Calculated properties

Ba3Fe2GeO9 [P-3m1], on the lattice of Ba3Fe2SnO9 / hybrid DFT (HSE06) / DOS near E$_F$ (about ±0.4 eV) 0.251 states/eV per atom / spin polarization near the Fermi level 9.62 % / largest atomic spin magnetic moment 3.829 Bohr magnetons
C8H6N2O2Te4 [P-1], at 2 GPa / rVV10 / DOS near E$_F$ (about ±0.4 eV) 0.082 states/eV per atom
CuBaO$_6$I [No. 149] / DFT (PBEsol) / DOS near E$_F$ (about ±0.4 eV) 0.542 states/eV per atom
Ag$_3$ZnCd$_6$Sr [No. 38] / hybrid DFT (HSE06) / DOS near E$_F$ (about ±0.4 eV) 0.358 states/eV per atom
Ta$_5$HfC$_3$Ge$_3$ [No. 156] / DFT (r2SCAN) / DOS near E$_F$ (about ±0.4 eV) 0.520 states/eV per atom
Y5S6 [C2/m], +3.38% shear strain between [010] and [001] / MS-PBEl / DOS near E$_F$ (about ±0.4 eV) 0.351 states/eV per atom
Ca2Nb2SnGe [Cmcm], +1% uniaxial strain along [010] / SCAN+rVV10 / DOS near E$_F$ (about ±0.4 eV) 0.596 states/eV per atom
ordered Sr$_{1.5}$Ca$_{1.5}$Zn [No. 10] / BEEF-vdW / DOS near E$_F$ (about ±0.4 eV) 1.006 states/eV per atom
Sn$_3$AuPd$_{12}$ [No. 123] / DFT (r2SCAN) / DOS near E$_F$ (about ±0.4 eV) 0.687 states/eV per atom
TaNb2WSe8 [P-6m2] / r2SCAN-L / DOS near E$_F$ (about ±0.4 eV) 0.565 states/eV per atom
Pd8AuGe2 [C2/m], -1.5% biaxial strain in the (001) plane / DFT (r2SCAN) / DOS near E$_F$ (about ±0.4 eV) 0.420 states/eV per atom / energy relative to the unstrained structure 4.013 meV atom⁻¹ / average in-plane stress (tensile positive) -2.717 GPa
SnScBa$_2$O$_6$ [No. 225] / DFT (r2SCAN) / DOS near E$_F$ (about ±0.4 eV) 0.719 states/eV per atom